First-principles data

B₂S₂Te (space group P3̄m1), 2D sheet, 2-layer stack / PBE+D3(BJ) / work function Φ 3.7 eV
PtCuAl₄ (space group P4/mmm), (101) surface plane, 10.1 Å slab / DFT (LDA) / work function Φ 4.3 eV